Crystal, Space group, System, Functional, Remark, Surface formation energy [J/m²], experiment
GeLa2Ni2Si, P-6m2, "(11-20) face, 6.1 Å film", DFT-PBEsol, -, 1.5, -
Cd2Hg2MgS5, I-4m2, "(100) face, 8.3 Å film", DFT-PBEsol, -, 0.4, -
Ca6IrSr2, Fm-3m, "(111) face, 13.0 Å film", DFT-PBEsol, -, 0.4, -
NTi2Zn MAX phase, -, "(10-10) face, 5.2 Å film", DFT (r2SCAN), -, 2.1, -
copper chromium disulfide, R3m, "(11-20) face, 3.5 Å film", DFT-PBEsol, -, 0.6, -
PbSSeSn, Cm, "(010) face, 10.6 Å film", DFT-PBEsol, -, 0.4, -
Ba2IP, R-3m, "(11-20) face, 7.0 Å film", DFT-PBEsol, -, 0.6, -
GaMg2, P-62m, "(10-10) face, 18.7 Å film", PBEsol+D3(BJ), doubtful: it includes the strain energy of another functional's geometry, 1.1, -
CoPt4V5, P4/mmm, "(110) face, 3.8 Å film", SevenNet-0 (machine-learned potential), -, 2.0, -
distrontium cerium oxide, Pbam, "(100) face, 12.1 Å film", hybrid DFT (HSE06), -, 1.1, -
Y3ZnGa2, P4/mmm, "(110) surface, 7.4 Å film", SevenNet-l3i5 (machine-learned potential), doubtful: the cell's symmetry or starting geometry may have kept it from a lower structure, 0.7, -
Ag2GeHgS3Se, Cm, "(010) face, 11.9 Å film", rMS-RPBEl, doubtful: it includes the strain energy of another functional's geometry, 0.1, -
Ga2SeY2, R-3m, "(11-20) face, 8.2 Å film", rSCAN, doubtful: it includes the strain energy of another functional's geometry, 1.2, -
GeNbRu, P-6m2, "(11-20) face, 6.4 Å film", hybrid DFT (HSE06), doubtful: it includes the strain energy of another functional's geometry, 2.5, -
monoclinic germanium(IV) oxide, -, "(001) face, 9.6 Å film", MS-B86bl, doubtful: it includes the strain energy of another functional's geometry, 0.9, -
BaSiTe3, P-1, "(100) surface, 5.6 Å film", DFT-PBEsol, -, 0.1, -
Br5Cs2Li3, C2/m, "(010) face, 8.7 Å film", DFT-PBEsol, -, 0.2, -
In6La5Y, Immm, "(001) face, 8.2 Å film", hybrid DFT (HSE06), doubtful: it includes the strain energy of another functional's geometry, 0.9, -
CsSnBi, P63mc, "(10-10) surface, 7.9 Å film", vdW-DF-C09, -, 0.6, -
Fe4Pd4Ni, I4/mmm, "(100) surface, 8.0 Å film", PET-OMat-S (machine-learned potential), -, 1.8, -
A15 molybdenum, -, "(001) face, 8.1 Å film", DFT (r2SCAN), -, 3.0, "Mo (bcc, Im-3m): mean surface energy 2.2 J/m²"
IrRuSi2Sr, I-4m2, "(100) face, 8.3 Å film", DFT (LDA), doubtful: it includes the strain energy of another functional's geometry, 2.0, -
HKO, P2_1/c, "(010) face, 5.9 Å film", HSEsol, doubtful: it includes the strain energy of another functional's geometry, 0.4, -
Cd4AsSe2I, I-42m, "(100) surface, 15.6 Å film", PET-OMat-S+D3(BJ) (machine-learned potential), -, 0.5, -
Zr2Co2Au, P4/mbm, "(100) surface, 6.9 Å film", DFT (LDA), doubtful: it includes the strain energy of another functional's geometry, 2.5, -
Ba2N2Ni, I4/mmm, "(001) face, 18.9 Å film", DFT (r2SCAN), -, 0.6, -
Fe5Co2, R-3m, "(0001) surface, 11.3 Å film", vdW-DF2, doubtful: it includes the strain energy of another functional's geometry, 2.3, -
yttrium orthotantalate, Pmn2_1, "(100) face, 3.5 Å film", MACE-MPA-0 (machine-learned potential), -, 0.6, -
Ti2V2C3, C2/m, "(010) surface, 7.5 Å film", HISS, doubtful: it includes the strain energy of another functional's geometry, 3.7, -
AlAu4, I4/m, "(100) face, 10.8 Å film", DFT (r2SCAN), -, 0.9, -
La2PPd6, R-3m, "(0001) face, 5.7 Å film", HISS, doubtful: it includes the strain energy of another functional's geometry, 1.0, -
AgAlZr, P-62m, "(10-10) face, 5.9 Å film", DFT-PBEsol, -, 2.0, -